Computed values

Boltzmann equation in the hybrid HSE06 run on B20 RuGe [P213], temperature: 300 finished: mean lattice thermal conductivity at 300 K by the Boltzmann equation in HSE06 = 11.69 W/(m K), lattice thermal conductivity in its worst direction at 300 K by the Boltzmann equation in HSE06 = 11.69 W/(m K), ratio of the best direction's lattice thermal conductivity to the worst's at 300 K by the Boltzmann equation in HSE06 = 1.00, mean width of the phonons, as a share of their frequency, at 300 K by the Boltzmann equation in HSE06 = 0.50 %, share of the lattice thermal conductivity that is tunnelling between modes at 300 K by the Boltzmann equation in HSE06 = 1.00 %
Boltzmann equation in the hybrid HSE06+D3 run on La2S2Se [P-3m1, #164], temperature: 300 finished: mean lattice thermal conductivity at 300 K by the Boltzmann equation in HSE06 = 4.47 W/(m K), lattice thermal conductivity in its worst direction at 300 K by the Boltzmann equation in HSE06 = 4.20 W/(m K), ratio of the best direction's lattice thermal conductivity to the worst's at 300 K by the Boltzmann equation in HSE06 = 1.19, mean width of the phonons, as a share of their frequency, at 300 K by the Boltzmann equation in HSE06 = 1.60 %, share of the lattice thermal conductivity that is tunnelling between modes at 300 K by the Boltzmann equation in HSE06 = 2.00 %
Boltzmann equation in the hybrid HSE06 run on As4BePb2Zn [I-4, #82], temperature: 300 (remark: k-mesh untested) finished: mean lattice thermal conductivity at 300 K by the Boltzmann equation in HSE06 = 10.30 W/(m K), lattice thermal conductivity in its worst direction at 300 K by the Boltzmann equation in HSE06 = 9.03 W/(m K), ratio of the best direction's lattice thermal conductivity to the worst's at 300 K by the Boltzmann equation in HSE06 = 1.21
Boltzmann equation in the hybrid HSE06 run on Ga2O7Si2 [C2/c, #15], temperature: 300, grain: 20 finished: mean lattice thermal conductivity at 300 K by the Boltzmann equation in HSE06 = 13.23 W/(m K), mean width of the phonons, as a share of their frequency, at 300 K by the Boltzmann equation in HSE06 = 1.20 %, share of the lattice thermal conductivity that is tunnelling between modes at 300 K by the Boltzmann equation in HSE06 = 2.89 %, mean lattice thermal conductivity in HSE06 at 300 K in grains of 20 nm = 3.59 W/(m K)
Boltzmann equation in the hybrid HSE06 run on Sr2Sc2O5 [Pbam], temperature: 300 finished: mean lattice thermal conductivity at 300 K by the Boltzmann equation in HSE06 = 2.55 W/(m K), lattice thermal conductivity in its worst direction at 300 K by the Boltzmann equation in HSE06 = 2.35 W/(m K), ratio of the best direction's lattice thermal conductivity to the worst's at 300 K by the Boltzmann equation in HSE06 = 1.13, mean width of the phonons, as a share of their frequency, at 300 K by the Boltzmann equation in HSE06 = 6.07 %, share of the lattice thermal conductivity that is tunnelling between modes at 300 K by the Boltzmann equation in HSE06 = 26.36 %
Boltzmann equation in the hybrid HSE06+D3 run on SiSe (silicon monoselenide) [Cmc2_1, #36], temperature: 300 finished: mean lattice thermal conductivity at 300 K by the Boltzmann equation in HSE06 = 11.50 W/(m K), lattice thermal conductivity in its worst direction at 300 K by the Boltzmann equation in HSE06 = 1.70 W/(m K), ratio of the best direction's lattice thermal conductivity to the worst's at 300 K by the Boltzmann equation in HSE06 = 10.73, mean width of the phonons, as a share of their frequency, at 300 K by the Boltzmann equation in HSE06 = 1.19 %, share of the lattice thermal conductivity that is tunnelling between modes at 300 K by the Boltzmann equation in HSE06 = 0.45 %
Boltzmann equation in the hybrid HSE06 run on CoGa2S4 (cobalt thiogallate) [I-4, #82], temperature: 300 (remark: without scattering by spins) finished: mean lattice thermal conductivity at 300 K by the Boltzmann equation in HSE06 = 17.55 W/(m K), lattice thermal conductivity in its worst direction at 300 K by the Boltzmann equation in HSE06 = 15.71 W/(m K), ratio of the best direction's lattice thermal conductivity to the worst's at 300 K by the Boltzmann equation in HSE06 = 1.35
Boltzmann equation in the hybrid HSE06 run on Ba8In8O19 [Cm, #8], temperature: 300 finished: mean lattice thermal conductivity at 300 K by the Boltzmann equation in HSE06 = 1.70 W/(m K), lattice thermal conductivity in its worst direction at 300 K by the Boltzmann equation in HSE06 = 1.52 W/(m K), ratio of the best direction's lattice thermal conductivity to the worst's at 300 K by the Boltzmann equation in HSE06 = 1.24, mean width of the phonons, as a share of their frequency, at 300 K by the Boltzmann equation in HSE06 = 4.59 %, share of the lattice thermal conductivity that is tunnelling between modes at 300 K by the Boltzmann equation in HSE06 = 29.52 %